Simulation summary

wurtzite ZnO co-doped with Na (25% of cation sites) and Al (25% of cation sites), 0 GPa, Zn24Na12Al12O48 quasirandom supercell, single configuration / r2SCAN+rVV10 / mean Born effective charge of O, ⊥ c -1.89 e / Z*_33(O), mean, with axis 3 along c -1.94 e